Calculated properties

Ta8CuN9 (R3m), middle impurity pair
functional: PET-OMAD-S (machine-learned potential)
pair binding energy (negative = bound): 0.315 eV

Ce2Ni2Sn (010) surface (Immm), 5.8 Å thick layer
functional: r2SCAN
remark: doubtful: it includes the strain energy of another functional's geometry
surface formation energy: 1.10 J m⁻²

TiAlN (I-4m2), neutral Ti antisite on the Al site, 30 atoms per supercell, pure elements as reference
functional: HSE06
remark: doubtful: it includes the strain energy of another functional's geometry
formation energy: -2.15 eV

ordered Al0.5Ga0.5NbO4 (Cm)
functional: PBEsol
remark: doubtful
CBM effective mass: 1.41 m0

AlB2-type scandium diboride (P6/mmm), Sc-site Mn, 1 in every 8 substituted
functional: PBEsol
remark: doubtful
total spin magnetic moment of the cell: 0.547 μ_B

RhZnSb (F-43m), neutral Sb vacancy, 24-atom cell, from the pure elements
functional: r2SCAN+rVV10+SOC
remark: doubtful: it includes the strain energy of another functional's geometry
formation energy: 2.90 eV

YZr2N3 (I4/mmm), N-site C (next to 1 Y and 5 Zr), 1 in every 15 substituted
functional: PBEsol
substitution energy E_sub: 1.80 eV

NaAu3TiTe4 (P-43m), neutral Na antisite on the Au site, 36 atoms per supercell, pure elements as reference
functional: HSE06
remark: doubtful: it includes the strain energy of another functional's geometry
formation energy: -0.89 eV